First-principles data

DFT-r2SCAN predicts that the (101) surface of LuCu2Si2 [I4/mmm] (ending in half a plane of Lu over Cu) has a direction-averaged surface stress (tensile positive) of 0.5 N/m.
DFT-r2SCAN predicts that the (10-1) surface of BaLaBS4 [P21/m] (ending in La over 2 S, from the bulk band edges) has an ionisation energy of 4.39 eV.
r2SCAN with HSE06 band edges gives interstitial H in BaAl2Sb2O7 [R32] (remark: further charges may be stable) a no-phonon line energy for hole trapping by the defect in charge state -1 of 3.05 eV, a Franck–Condon relaxation energy on hole trapping by the -1 charge state of 1.50 eV, a PL peak position for radiative hole capture by the -1 charge state of 1.55 eV and an emission linewidth at 300 K for hole capture by the -1 charge state of 0.70 eV.
r2SCAN with HSE06 band edges gives a Li antisite on the Nb site in Li8Nb2O9 [P-1] (site 2i at 0.14 0.12 0.86) (remark: further charges may be stable) a ZPL energy for electron capture by the -1 charge state of 2.57 eV, a reorganization energy for electron capture by the q = -1 defect of 1.70 eV, a mean phonon energy ħω for electron capture at q = -1 of 60 meV, a lower bound on the Huang–Rhys factor S for electron capture in charge state -1 of 28.4, a classical nonradiative multiphonon (NMP) barrier for electron capture in charge state -1 of 0.11 eV and an emission peak energy for radiative electron capture in charge state -1 of 0.88 eV.
r2SCAN+U gives the (001) surface plane of IrV3O9 [C2/c] (outermost layer a half-occupied layer of IrO, subsurface O) an averaged surface energy E_surf of 0.97 J m⁻², a bulk CBM minus lowest unoccupied surface-state energy of 0.57 eV and an average of the principal surface stresses (mean of both faces, tension positive) of 0.4 N/m.
r2SCAN with HSE06 band edges predicts that N on O's site in ε-Bi2O3 [Pccn] (site 8e at 0.13 0.06 0.83) has a ZPL energy for electron capture by the 0 charge state of 2.03 eV, a reorganization energy for electron capture by the q = 0 defect of 0.82 eV, a mean phonon energy ħω for electron capture at q = 0 of 38 meV, a lower bound on the Huang–Rhys factor S for electron capture in charge state 0 of 21.3, a classical nonradiative multiphonon (NMP) barrier for electron capture in charge state 0 of 0.44 eV and an emission peak energy for radiative electron capture in charge state 0 of 1.21 eV.
DFT-r2SCAN predicts that the (001) surface plane of La5Co2 [C2/c] (outermost layer Co, subsurface La) has a specific surface energy of 0.89 J m⁻².
r2SCAN with HSE06 band edges gives K on the Ba site in Ba2NdSbO6 [R-3] a N_unpaired (q = +1) of 0.00, a N_unpaired (q = 0) of 1 and a N_unpaired (q = -1) of 0.00.